First-principles data

the gas-phase dissociative electron attachment e⁻ + TiBr2 → TiBr + Br⁻
functional: CCSD(T)//ωB97X-D3(BJ)
remark: not checked against measurements
thermochemical threshold energy at 0 K: 1.24 eV